Simulation summary

| Crystal | Case | Method | Remark | Result |
|---|---|---|---|---|
| polar orthorhombic (Pca21) ZrO2 with Sc on 6.25% of the cation sites and compensating vacancies on 1.56% of the O sites | (001) film at -1% biaxial strain, one quasi-random Zr30Sc2O63 cell, uniform polarization reversal with the polar and spacer layers swapping roles | HSE06 on r²SCAN+rVV10 geometries | not checked against measurements | polarization reversal barrier 35.7 meV per formula unit |
| gas-phase reaction Mg(iPr)Cl → MgCl + iPr | - | r²SCAN-D4//PBE0-D3(BJ) | not checked against measurements | enthalpy of bond dissociation at 298 K 181.1 kJ/mol |
| reaction Si2* → 2 Si* on Si-terminated PtSi(011) (axes b < a < c) | - | rev-vdW-DF2 | this method missed its lab check | Ea from the adsorbed reactant 0.58 eV |
| surface reaction CCHCO_ads → CHC_ads + CO_ads over Co(0001) | - | RPBE//rev-vdW-DF2 | not checked against measurements | ΔE of reaction with adsorbates at infinite separation -0.87 eV |
| ZrO2:Ni (Pca2₁, 3.12% cation-site substitution, 1.56% of O sites vacant for charge balance) | stress-free, Zr31NiO63 SQS supercell, one configuration | DFT-PBEsol | not checked against measurements | lattice parameter a 5.253 Å; lattice constant b 5.047 Å; cell parameter c 5.081 Å |
| amorphous indium-gallium oxide (3:1 In:Ga) | In atom (bonded to 5 O at 2.10 to 2.18 Å), quenched sample no. 4, free of defects | r²SCAN with semicore states | such values missed their lab check, which had only other elements; a learned potential made the glass | ¹¹⁵In C_Q 163 MHz |
| the gas-phase ion-pair formation e⁻ + BH(OiPr) → B(OiPr)⁺ + H⁻ + e⁻ | - | r²SCAN-D4//ωB97X-D3(BJ) | not checked against measurements | thermochemical reaction threshold ΔE(0 K) 10.18 eV |
| bond scission in Ta(CH3O)(NH)* to give Ta(CH3O)* and NH* on the N-terminated ε-TaN(10-11) slab | - | rev-vdW-DF2 | this method missed its lab check; the saddle has no imaginary mode on a rigid slab | Ea from the adsorbed reactant 0.74 eV |